First-principles data

## Mg$_{2}$YAu$_{2}$ (I4/mmm), substitutional Ag impurity at the Au site, site fraction 1/10
optB88-vdW results
remark: doubtful: the cell isn't fully relaxed
density of states within about 0.4 eV of the Fermi level: 0.531 states/eV per atom

## MgCdHg2Te4 (R3m)
DFT (PBEsol) results
volume: 34.1 Å³ per atom

## Y$_{6}$ScGaN$_{8}$ (R-3m)
HSE06 hybrid DFT results
calculated widest gap near the Fermi level: 1.267 eV
calculated gap between filled and empty levels: 1.267 eV

## CaZn$_{11}$ (I4$_{1}$/amd), neutral vacancy on the Zn sublattice (site 3 of 3), Ca-rich limit, 24-atom supercell
HSE06 hybrid DFT results
remark: doubtful: it includes the strain energy of another functional's geometry
formation energy: 0.57 eV

## Ru$_{2}$RhNi$_{2}$Al$_{5}$(1 1 0) slab (P4mm), 4.2-Å-thick slab
HSE06 hybrid DFT results
work function: 4.84 eV

## V3B2 (P4/mbm), Er substituting for V (12-fold site), 1 in 18
r2SCAN meta-GGA results
density of states within about 0.4 eV of the Fermi level: 0.450 states/eV per atom
spin polarisation near the Fermi level: -2.30 %
net spin moment of the cell: 3.277 μB
largest spin moment on one atom: 2.969 μB

## SrAgTeF (P4/nmm), (100) surface, 8.6 Å film
HSE06 hybrid DFT results
mean distance to the nearest neighbour: 2.579 Å
distance between the film's outermost nuclei: 6.787 Å
shortest distance between two atoms: 2.331 Å

## Mo$_{3}$MnAl$_{2}$C$_{2}$(11-20) slab (P3m1), 4.4-Å-thick slab
HSE06 hybrid DFT results
remark: doubtful
work function: 3.99 eV

## La$_{2}$YScO$_{6}$ (R3), substitutional Ti impurity at the La site (site 2 of 2), site fraction 1/6
r2SCAN meta-GGA results
calculated widest gap near the Fermi level: 2.705 eV
calculated gap between filled and empty levels: 1.121 eV

## La$_{3}$Si$_{2}$C$_{2}$(1 0 0) slab (I4/mmm), 5.7-Å-thick slab
r2SCAN meta-GGA results
surface energy: 1.34 J/m²

## TiTaCo$_{2}$Al$_{4}$ (P4mm), neutral Co antisite on the Al site (next to 4 Co and 4 Ta), relative to the pure elements, supercell of 32 atoms
HSE06 hybrid DFT results
remark: doubtful: it includes the strain energy of another functional's geometry
formation energy: -1.92 eV

## Mg$_{4}$In$_{5}$Ga(1 1 0) slab (P4/mmm), 9.1-Å-thick slab
r2SCAN meta-GGA results
density of states within about 0.2 eV of the Fermi level: 0.408 states/eV per atom

## CdHgSeTe (Pmc2$_{1}$)
HISS results
calculated smallest direct gap: 0.985 eV

## Ga$_{2}$PAs, (010)-oriented film, ~14 Å slab cut parallel to {11-20} of the hexagonal parent structure, with Sb occupying the outermost As sites
PBEsol+D3 results
electron affinity: 4.10 eV

## In$_{3}$Ga$_{5}$As$_{8}$ (Fmm2), substitutional Ge impurity at the As site (next to 4 Ga), site fraction 1/16
SOGGA results
remark: doubtful: it includes the strain energy of another functional's geometry
substitution energy: 1.01 eV

## MgPd$_{2}$Ga (P4/mmm), substitutional Zn impurity at the Ga site, site fraction 1/8
HISS results
density of states within about 0.4 eV of the Fermi level: 0.286 states/eV per atom

## PdCuGaO$_{4}$ (Imma), neutral vacancy on the Cu sublattice, 28-atom supercell
r²SCAN+D3(BJ)-ATM results
net spin moment of the cell: 1 μB
largest spin moment on one atom: 0.377 μB

## K$_{2}$NaCoN$_{6}$O$_{12}$ (Fm-3), neutral vacancy on the O sublattice, 44-atom supercell
DD-r²SCANH results
calculated widest gap near the Fermi level: 4.677 eV
calculated gap between filled and empty levels: 4.677 eV

## Ag$_{21}$Al$_{2}$Sn (Immm)
MACE-MPA-0 (machine-learned potential) results
bulk modulus: 78 GPa

## Ba$_{2}$SeTe (P4/mmm), neutral vacancy on the Te sublattice, 32-atom supercell
DFT (PBEsol) results
remark: doubtful: the moment doesn't fit the electron count, so bands are partly filled on this k-mesh
net spin moment of the cell: 1.466 μB
largest spin moment on one atom: 0.040 μB

## HfZrTaSi$_{6}$ (P2), substitutional Nb impurity at the Ta site, site fraction 1/4
r2SCAN meta-GGA results
substitution energy: -0.21 eV

## YPdAs2 (C2/m), neutral As vacancy (4-fold site), 32-atom cell
DFT (PBEsol) results
remark: doubtful: it relaxed to a cell whose proportions differ from the given one's by over 8%
density of states within about 0.4 eV of the Fermi level: 0.614 states/eV per atom

## Ni$_{2}$AuSn$_{4}$ (R-3m), substitutional As impurity at the Au site, site fraction 1/4
DFT (PBEsol) results
density of states within about 0.4 eV of the Fermi level: 0.389 states/eV per atom

## Sc$_{2}$GaTe(1 1 0) slab (Cmcm), 8.0-Å-thick slab
DFT (PBEsol) results
density of states within about 0.2 eV of the Fermi level: 0.983 states/eV per atom

## TiMo$_{3}$S$_{2}$Te$_{6}$ (P3m1), neutral Mo antisite on the Te site (site 4 of 6), relative to the pure elements, supercell of 36 atoms
HSE06 hybrid DFT results
remark: doubtful: it includes the strain energy of another functional's geometry
formation energy: 4.46 eV

## MgP2 (Cmce)
RS-DDH results
calculated widest gap near the Fermi level: 1.264 eV
calculated gap between filled and empty levels: 1.264 eV

## Ge4Si (I41/amd), neutral Si vacancy, 50-atom cell
WC results
largest spin moment on one atom: 0.000 μB

## In2Ga2PAs3 (P-4m2), neutral P-on-In antisite, 32-atom cell, from the pure elements
DFT-LDA results
remark: doubtful: it includes the strain energy of another functional's geometry
formation energy: 2.26 eV

## Y$_{2}$ZnSn (P-1)
BEEF-vdW results
density of states within about 0.4 eV of the Fermi level: 0.950 states/eV per atom

## Pt2B (P63/mmc)
HSE06 hybrid DFT results
density of states within about 0.4 eV of the Fermi level: 0.391 states/eV per atom

## HfPd$_{4}$Te$_{5}$Se$_{5}$ (P3m1), neutral vacancy on the Te sublattice (site 3 of 5), relative to the pure elements, supercell of 45 atoms
MACE-MPA-0 (machine-learned potential) results
remark: doubtful: it includes the strain energy of another functional's geometry
formation energy: 0.62 eV

## V2MoRu (P4/mmm), Ag substituting for Ru, 1 in 8
DFT (PBEsol) results
density of states within about 0.4 eV of the Fermi level: 0.732 states/eV per atom